DFT (PBEsol) gives randomly placed interstitial C atoms in TiAl [P4/mmm] (5.9 per 100 lattice sites) a shortest distance from C to the nearest C of 2.92 Å, a shortest distance from C to the nearest Al of 2.00 Å, a shortest distance from C to the nearest Ti of 2.03 Å, a shortest distance from Al to the nearest Al of 2.76 Å, a shortest distance from Al to the nearest Ti of 2.70 Å and a shortest distance from Ti to the nearest Ti of 2.75 Å.

r2SCAN meta-GGA predicts that Sb diffusion via vacancies in tetragonal niobium trialuminide (NbAl<sub>3</sub>) [No. 139] (substitutional on the Al site, paired with V_Al) has a Bader charge of Sb (at the transition state) of -1.31 e, a magnetic moment of Sb (at the transition state) of 0 μB, a relaxation volume (at the transition state) of 4.3 Å³, a shortest Sb-Al distance (at the transition state) of 2.79 Å and a shortest Sb-Nb distance (at the transition state) of 2.84 Å.

PBEsol on r2SCAN+rVV10 geometries gives a wurtzite Al<sub>0.67</sub>Sc<sub>0.33</sub>N(0001) film sandwiched between two Pt(111) electrodes under short-circuit boundary conditions (8 cation planes thick, ordered alloy with zigzag chains of the rarer cation, fcc Pt strained to fit the film, single domain, with 1/3 F added for each outermost cation at its top interface, at the top electrode) (remark: the same calculation in r2SCAN+rVV10 missed its lab check; an interface reacted; includes any change in the interface's bonding) a change in the electron barrier on polarization switching (pointing away from the electrode minus toward it) of 1.03 eV.

harmonic transition-state theory on rev-vdW-DF2 gives the reaction Ir(CH2CHCHCH2)(Cp)* + O* → Ir(CH2CHCCH2)(Cp)* + OH* on Ir(111) precovered with 7.4 O per nm² (simulation cell of 1.61 nm² in the surface plane) (remark: this method missed its lab check on clean surfaces' barriers; the barrier may be too high, as the path starts above the reactants' lowest state; a lower path, on which other bonds change too, may exist; may be too fast, as any rise to the separated fragments isn't counted) a log10 of the forward rate constant in s⁻¹ (200 °C, per site at unit coverages) of -1.3, a log10 of the forward rate constant in s⁻¹ (300 °C, per site at unit coverages) of 1.4 and a log10 of the forward rate constant in s⁻¹ (400 °C, per site at unit coverages) of 3.3.

r2SCAN molecular dynamics predicts that the recoil ejection of Ag from the surface of bare Ag(100) (kick along the outward normal to the Ag atom, which has 8 Ag-Ag bonds to the surface and is outermost, 1.33 nm² cell at 0 K, one trajectory after a recoil of 3.781 eV) has a rise of the Ag (at 22.18 fs) of 0.57 Å, a rise of the Ag (at 40.82 fs) of 1.01 Å, a rise of the Ag (at 65.33 fs) of 1.55 Å, a rise of the Ag (at 93.27 fs) of 2.08 Å, a rise of the Ag (at 120.41 fs) of 2.52 Å and a rise of the Ag (at 156.38 fs) of 3.01 Å.

PBEsol + non-self-consistent spin-orbit coupling on rescaled r2SCAN geometries gives a free-standing (111) nanofilm (thickness 0.43 nm) of cubic ruthenium aluminide (RuAl) [No. 221] (thickness 5 atomic layers, two Al-terminated surfaces, T = 300 K, I ∥ [1-21]) (remark: not checked against measurements; functionals differ widely on its moments) a ratio to the bulk's conductivity (at the same constant relaxation time) of 0.295.

optB88-vdW//rev-vdW-DF2 predicts that Cl-precovered Ru(0001) (5.9 Cl per nm²) with adsorbed RuCl₄ (1.02 nm² surface supercell) (remark: the same calculation in rev-vdW-DF2 missed its lab check on clean surfaces; an adsorbed state may be short-lived; it may split as it lands) has a change in adsorption energy from the clean surface (positive if weaker) of 3.06 eV.

r2SCAN on r2SCAN+rVV10 geometries gives a C atom (in C13H17O4Zr; bonded to 3 C and Zr) of the adsorbed product of the step O-Zr(MeCp)2(OMe)* + O3 → O-Zr(MeCp)(OMe)(MeCpO3)* (earlier: Zr(MeCp)2Me(OMe) binds at O-H and loses Me as CH4) on (101) surface of α-cristobalite SiO<sub>2</sub> with a single-silanol density of 4.9 nm⁻² (surface concentration Γ = 0.61 nm⁻²) (remark: the product may have lower forms) a Bader charge of C (ground state) of -0.12 e, a Bader charge of C (with the core hole, counting its charge) of -1.25 e and an adsorbate's gain of Bader electrons with the core hole (which overstates the charge transfer) of 0.10.

HSE06 ΔSCF on r2SCAN geometries predicts that the H<sub>i</sub>–H<sub>i</sub> complex in rhombohedral perovskite lanthanum aluminate (charge +2, atom: Al with 6 O at 1.82 to 2.03 Å, 2.0 Å from the defect) (remark: such values missed their lab check, which had only other elements) has a core-level Al 2p binding-energy shift (relative to the perfect crystal) of 0.50 eV.

r2SCAN meta-GGA predicts that an SnS-type monolayer of Pb2SSe (Pb and S above, Pb and Se below) (in a form with the polar displacement along the diagonal, on its own relaxed lattice) (remark: not checked against measurements) has an energy relative to the polar form of 1.62 meV per 4-atom cell.

r2SCAN molecular dynamics predicts that one impact of a neutral 35 eV Ar atom on bare (111) face of Cu (normal incidence, aimed 0.1 Å from the center of the widest gap in the top layer, impact parameters 1.36 and 1.47 Å to two top-layer Cu atoms, slab temperature 0 K, depth measured from the topmost host atom (negative above it)) (remark: one trajectory, not a mean) has a kinetic energy of the slab (at 1 fs) of 0.00 eV, a kinetic energy of the slab (at 6 fs) of 0.00 eV, a kinetic energy of the slab (at 11 fs) of 0.00 eV, a kinetic energy of the slab (at 16.1 fs) of 0.01 eV, a kinetic energy of the slab (at 21.4 fs) of 0.20 eV and a kinetic energy of the slab (at 26.3 fs) of 2.36 eV.

r2SCAN+rVV10 gives the reaction Si-H* + FeCp2 → Si-Fe(C5H5)* + CpH (ligand exchange on a hydrogen-ended surface) on H-terminated Si(100)-(2×1) with one H per dimer atom (1.18 nm² slab cell) (remark: not checked against measurements) an adsorption energy before reaction (negative if bound) of -0.52 eV and a reaction energy (from the separated reactants to the adsorbed products, before desorption) of 1.45 eV.

RPBE//rev-vdW-DF2 gives the reaction Co(acac)2* + H* → Co(acac)* + Hacac* on Si-terminated CoSi2(111) precovered with 8.1 H per nm² (1.49 nm² cell, Hacac: acetylacetone (enol), acac: acetylacetonate) (remark: the layer has a lower arrangement that the search missed; the barrier may be too high, as the path starts above the reactants' lowest state; DFT didn't follow the whole path; the clean surface's cell may differ in width; the clean surface's value is doubtful) an energy of the transition state less that on the clean surface, both relative to the gas of 0.55 eV.

r2SCAN+rVV10 predicts that the etch step (*AsH)(*Br)2GaBr → the surface without it + GaBr3(g) (GaBr3 leaving; once the site has reacted with 3 HBr) on bare GaAs(110) slab (periodic slab with a lateral area of 1.35 nm²) (remark: not checked against measurements) has a reaction energy (to the separated products) of 1.46 eV.

ωB97M-V/C-PCM//B3LYP-D4 gives HO<sub>2</sub>⁻-mediated Si–H bond oxidation of the Si model cluster Si(SiH<sub>3</sub>)<sub>3</sub>–H in water (1 additional explicit water molecule(s), etchant 1 mol/L, stepwise oxidation) (remark: this method missed its lab check; probably too high, as this functional overestimates saddles with a long O-O bond; with so few waters the barrier may be far off) a Gibbs energy barrier at 25 °C (largest rise from the reactants or any minimum reached first) of 74.1 kJ/mol and a log10 of the Eyring rate per bond in s⁻¹ (25 °C, 1 mol/L of etchant) of -0.2.

r2SCAN meta-GGA gives interstitial H near the interface of SiO2 on Si0.75Ge0.25(110) strained to Si (9.4 Å into the Si0.75Ge0.25 from interface 2, bonded to 1 Ge + 1 Si at charge +1, bonded to 1 Si at charge -1) (remark: one site in one model; a metastable level in HSE06; includes a wider rearrangement of the stack; its depth differs with its charge; the same calculation in HSE06 missed its lab check) a transition level above valence band of Si0.75Ge0.25 (0/-1) of 0.17 eV.

r2SCAN meta-GGA gives an O atom (bonded to 1 In and 3 Zn; 3.92 Å from the defect) at interstitial H (charge +1; as a hydroxyl; nearest metals In at 2.7 Å, Zn at 2.7 Å, Zn at 2.8 Å, In at 2.8 Å and In at 2.9 Å) in amorphous InGaZnO_x (In/Ga/Zn molar ratio 4/1/1) (remark: such values missed their lab check; a learned potential made the glass) a quadrupole coupling C_Q of ¹⁷O of 3.52 MHz and a field-gradient asymmetry η of 0.72.

rev-vdW-DF2//r2SCAN+rVV10 gives the etch step (*Ge)GeF3 + H2O(g) → *GeH + GeF3(OH)(g) (H2O breaking the last Ge-Ge back bond; once the site has reacted with 2 F2) on Ge(111) surface with each topmost Ge atom bonded to one F atom (periodic slab with a lateral area of 1.25 nm²) (remark: not checked against measurements; an adsorbed atom starts beneath the surface; may include the relief of strain in an etched pit; other bonds change too) a reaction energy (from the separated reactants to the separated products) of 0.13 eV, a reaction energy (from the separated reactants to the adsorbed products, before desorption) of -0.44 eV and a desorption energy of the gaseous product of 0.57 eV.

r2SCAN meta-GGA gives F-43m InSb containing 4.5×10²⁰ cm⁻³ of Cd_In defects (3.12% of In sites) (periodic impurities in the neutral charge state, lattice vectors from r2SCAN+rVV10 before doping) (remark: the same calculation in HSE06 missed its lab check) a change from spin-orbit coupling in the optical effective mass (undoped host with as many holes in rigid bands) of 25 %.

r2SCAN + transition-state theory predicts that an O vacancy in amorphous In-Ga-Zn oxide (In:Ga:Zn = 2:1:2) (161-atom sample no. 7) (remark: a learned potential made the glass; not checked against measurements) has a log10 of the diffusivity's Arrhenius prefactor in cm²/s (charge +2, 100 to 400 °C) of -0.7.

rev-vdW-DF2 gives RuCl₄ on Cl-precovered (6.2 Cl/nm²) Ru/Si-terminated CsCl-type RuSi(110) (0.97 nm² surface supercell) (remark: this method missed its lab check on clean surfaces; the surface itself rearranges; the layer rearranges into a higher form than its reference, and a lower one may exist; an adsorbed state may be short-lived; the search may have missed a lower arrangement of the layer) an adsorption energy (negative if bound) of -2.20 eV and a change in adsorption energy from the clean surface (positive if weaker) of 2.15 eV.

r2SCAN+rVV10 predicts that a parallel bilayer of MgCl2 on SnS2 with its upper layer shifted 5/12 of the cell's long diagonal from AbC CaB stacking (sites lettered from the bottom, anions in capitals, strained to a common lattice, AbC AbC is at 1/3) (remark: not checked against measurements) has an energy relative to AbC AbC stacking of 6.35 meV per unit cell, an interlayer spacing between the facing atomic planes of 3.203 Å and an electrostatic potential step (vacuum above minus below) of 86.3 mV.

r2SCAN+rVV10 gives the band of the W-Cl stretch of Cl bonded to W (one mode per cell) at the reacting site after the step WCl5 → WCl4* + Cl* on Rh(111) (clean) (lateral cell size 1.0 nm²) (remark: such values missed their lab check in r2SCAN+rVV10; the product may have lower forms) a harmonic wavenumber of 366 cm-1.

rev-vdW-DF2 on r2SCAN+rVV10 geometries gives the reaction Hf-N + H2 → Hf-H + H-N of one molecule with one Hf-N bond in a-Hf<sub>2</sub>Si<sub>2</sub>O<sub>5</sub>N<sub>2</sub> (one representative site: d(Hf–N) = 2.22 Å, attacked Hf neighbors 3 O + 4 N, leaving N neighbors 4 Hf, ∠Hf–N–Hf = 94°, 112°, 113° from this bond) (remark: not checked against measurements; a learned potential made the glass; the search is unsure in glasses with a metal; includes a lasting rearrangement of the glass) an energy of the molecule beside the bond before it reacts (relative to the free gas and the empty glass) of -0.25 eV.

TASK predicts that near-interface O interstitial in the o-Hf<sub>0.5</sub>Zr<sub>0.5</sub>O<sub>2</sub>(100)/a-SiO<sub>2</sub> stack (depth 1.2 Å in amorphous SiO<sub>2</sub> measured from interface 1, bonds to 1 O and 1 Si in the +2 charge state and to 1 Hf and 1 Si in the -2 state) (remark: one site in one model; a metastable level in HSE06; the same calculation in HSE06 missed its lab check) has a transition level above valence band of orthorhombic Hf0.5Zr0.5O2 (0/-1) of 1.83 eV.

r2SCAN meta-GGA gives a Zn atom (bonded to 4 O; 2.69 Å from the defect) at interstitial H (charge -1; as a hydroxyl; nearest metals Ga at 2.4 Å, Zn at 2.7 Å, Ga at 2.8 Å, Ga at 3.0 Å and Ga at 3.0 Å) in amorphous Ga-Zn mixed oxide with a molar Ga-to-Zn ratio of 2:1 (remark: such values missed their lab check; a learned potential made the glass; metals trap two of the electrons) a quadrupole coupling C_Q of ⁶⁷Zn of 22.2 MHz and a field-gradient asymmetry η of 0.42.

DD-PBE0 on HSE06 geometries predicts that the Li<sub>Ga</sub>–Mg<sub>Ga</sub> complex in hexagonal gallium nitride (charge -1, spin 1, about Cs symmetry, nucleus: Li with 4 N at 1.93 to 2.27 Å, part of the defect, 2.19 Å from the atom with the most spin) has an isotropic ⁷Li hyperfine coupling a of -4.09 MHz, an axial ⁷Li hyperfine coupling b (A∥ = a + 2b) of -1.61 MHz, a quadrupole coupling eQVzz/h of ⁷Li of 0.35 MHz and a net spin on the atom (in its Voronoi cell) of 0.064 electrons.

binary-encounter-Bethe (BEB) theory on G0W0 levels//ωB97X-D3(BJ) gives gaseous HfCp(NH2)3 (name: triamido(cyclopentadienyl)hafnium) (remark: not checked against measurements) a total electron-impact ionization cross section at 10 eV of 0.763 Å², a total electron-impact ionization cross section at 12 eV of 2.37 Å², a total electron-impact ionization cross section at 15 eV of 5.47 Å², a total electron-impact ionization cross section at 20 eV of 11.1 Å², a total electron-impact ionization cross section at 30 eV of 18.8 Å² and a total electron-impact ionization cross section at 50 eV of 24.9 Å².

PBEsol ΔSCF on HSE06 geometries predicts that a Zn atom (bonded to 3 O at 1.95 to 2.10 Å and 2 F at 2.07 to 2.17 Å; bonded to the added F; 1.1 Å into the amorphous InGaZn4O7 from the interface) at an O vacancy with added 2 F (charge 0; 1.3 Å into the amorphous InGaZn4O7 from the interface) in a stack of a-HfO<sub>2</sub> on a-InGaZn<sub>4</sub>O<sub>7</sub> (remark: atoms' shifts narrowly missed their lab check; one small model of the interface) has a core-level Zn 2p binding-energy shift (relative to the mean line inside the amorphous InGaZn4O7 without the defect) of 0.29 eV, an initial-state part of the Zn 2p shift (relative to the mean line inside the amorphous InGaZn4O7 without the defect) of -0.01 eV and a final-state (screening) part of the Zn 2p shift (relative to the mean line inside the amorphous InGaZn4O7 without the defect) of 0.30 eV.

ωB97M-V/SMD//B3LYP-D4 with no outer waters and a literature proton hydration energy gives the acid dissociation [Au(C<sub>2</sub>H<sub>7</sub>NO)(H<sub>2</sub>O)]⁺ ⇌ [Au(C<sub>2</sub>H<sub>7</sub>NO)(OH)] + H⁺ in water (ligand, in any protonation state: ethanolamine) (remark: this method missed its lab check; the method's mean absolute error on like measurements is 4.1 log units) a pKa at 25 °C of 3.7 and a standard Gibbs energy of reaction at 25 °C of 20.9 kJ/mol.

PBE0-D3(BJ)/SMD//B3LYP-D4 predicts that neutral Ga–N bond hydrolysis in Ga(OH)F(H<sub>2</sub>O)–NHGa(OH)<sub>2</sub>(H<sub>2</sub>O) (GaN cluster model) in water (microsolvated by 3 additional waters, hydrolysis in pure water) (remark: this method missed its lab check; the change with temperature is unreliable; the metal has fewer neighbors than in many solids, so may react far more easily than its film; the metal may hold too few waters; ωB97M-V's barriers on metals are below measured ones; forms with a further bridge, which can be much lower, were left out) has a log10 of the Eyring rate per bond in s⁻¹ (80 °C, in pure water) of 4.1 and a log10 of the Eyring rate per bond in s⁻¹ (160 °C, in pure water) of 4.1.

r2SCAN+rVV10 gives the band of the rock of CH3 bonded to Si (the higher in wavenumber of 2 such; one mode per cell) at the reacting site after the step SiMe3* → SiMe2* + Me* (earlier: SiMe3(NMe2) dissociates at its bond to NMe2) on Al(111) (clean) (lateral cell size 1.1 nm²) (remark: such values missed their lab check in r2SCAN+rVV10; the product may have lower forms) a harmonic wavenumber of 848 cm-1 and a harmonic wavenumber with D in place of H of 677 cm-1.